DFT results

Q: What does DD-RSH-CAM give for interstitial aluminum (Al_{i}) in zinc-blende InP?
A: The transition level above valence band (+3/+2) is 0.83 eV, the transition level below conduction band (+3/+2) is 0.63 eV, the transition level above valence band (+2/+1) is 1.22 eV, the transition level below conduction band (+2/+1) is 0.24 eV and the transition level below conduction band (+1/0) is 0.00 eV.

Q: What does r2SCAN+rVV10 give for the (11-1) surface of Bi4Sb2S9 (space group C2/c) (ending in half a plane of Bi2S2 over S)?
A: The outer atoms move out from slab middle (Bi) is -0.20 Å and the outer atoms move out from slab middle (S) is 0.01 Å.

Q: What does r2SCAN with HSE06 band edges give for Sc on Cu's site in Cu2ScGaO4 (space group P-3m1) (remark: further charges may be stable)?
A: The zero phonon line (hole capture at charge +1) is 1.87 eV, the relaxation energy (hole capture at charge +1) is 0.43 eV, the mean phonon energy (hole capture at charge +1) is 63 meV, the classical barrier to nonradiative capture (hole capture at charge +1) is 1.21 eV, the emission peak if radiative (hole capture at charge +1) is 1.44 eV and the emission width at 300 K (hole capture at charge +1) is 0.42 eV.

Q: What does r2SCAN+rVV10 with HSE06 band edges give for a selenium vacancy (V_{Se}) in ordered Mg0.5Cd0.5Se (space group P-4m2, tetragonal) (remark: further charges may be stable)?
A: The transition level above valence band (+2/0) is 1.23 eV and the transition level below conduction band (+2/0) is 1.27 eV.

Q: What does r2SCAN with HSE06 band edges give for a boron vacancy (V_{B}) in B2CS (space group I-42d, tetragonal)?
A: The zero phonon line (electron capture at charge 0) is 1.56 eV, the relaxation energy (electron capture at charge 0) is 0.12 eV, the emission peak if radiative (electron capture at charge 0) is 1.44 eV and the emission width at 300 K (electron capture at charge 0) is 0.19 eV.

Q: What does r²SCAN give for the (010) surface of Cu2V2O7 (space group P-1) (ending in O over O and Cu2O)?
A: The moment within spheres of topmost atoms (Cu) is 0.62 μB.

Task: estimate the r2SCAN with HSE06 band edges result for a chromium-for-magnesium substitution (Cr_{Mg}) in brannerite-type MgV2O6 (Δμ at the growth limit of lowest defect ΔH_f) (remark: further charges may be stable).
Answer: formation energy with Fermi level at valence band top (charge +4) -5.44 eV, formation energy with Fermi level at valence band top (charge +3) -4.25 eV, formation energy with Fermi level at valence band top (charge +2) -3.10 eV, formation energy with Fermi level at valence band top (charge +1) -2.00 eV and formation energy with Fermi level at valence band top (charge 0) 1.02 eV

Task: estimate the HSE result for a random alloy of Gd0.75Y0.25AlO3 (space group Pnma).
Answer: calculated band gap 6.96 eV

Q: What does HSE give for a (1 0 0) slab of orthorhombic Sr2Ge (Sr termination above Sr and 2 Ge, from the bulk band edges)?
A: The electron affinity is 1.54 eV.

Q: What does HSE give for a (0 1 0) slab of orthorhombic inverse perovskite Sr3SiO (half a plane of Sr termination above O, from the bulk band edges)?
A: The ionization potential is 1.84 eV.

Q: What does RPA+ on r2SCAN's orbitals give for vacancy-mediated strontium self-diffusion in SrS (rock-salt, q=-2) (remark: not checked against measurements)?
A: The migration barrier (one hop, over the shortest distance, 4.27 Å) is 1.97 eV.

Task: estimate the r2SCAN+U result for Y3VO6 (space group R-3, rhombohedral).
Answer: calculated band gap 1.55 eV

Q: What does r2SCAN with HSE06 band edges give for a magnesium vacancy (V_{Mg}) in HT-clinoenstatite MgSiO3 (Wyckoff 4e, fractional coordinates (0, 0.74, 0.25), defect formation energy minimized over allowed chemical potentials)?
A: The formation energy with Fermi level at valence band top (charge +2) is 2.76 eV, the formation energy with Fermi level at valence band top (charge -1) is 4.97 eV and the formation energy with Fermi level at valence band top (charge -2) is 7.78 eV.

Q: What does HSE give for Zn on Ga's site in Ga2S3 (space group Imm2) (remark: further charges may be stable)?
A: The transition level above valence band (0/-1) is 0.56 eV and the transition level below conduction band (0/-1) is 2.02 eV.

Q: What does r2SCAN+U give for a (11-20) slab of HfV2MoO6 (space group R3, rhombohedral) (O termination above O, O and HfV2Mo, from the bulk band edges)?
A: The electron affinity is 3.68 eV.

Task: estimate the HSE result for a beryllium-for-gallium substitution adjacent to a chlorine-for-oxygen substitution (Be_{Ga}–Cl_{O}) in monoclinic Ga2O3.
Answer: binding energy (positive if they attract) (Fermi level at the host's own trapped hole's level) 0.56 eV, binding energy (positive if they attract) (Fermi level at mid-gap) 1.41 eV, binding energy (positive if they attract) (Fermi level at the conduction band's bottom) 1.41 eV and binding energy (positive if they attract) (between neutral defects) 4.40 eV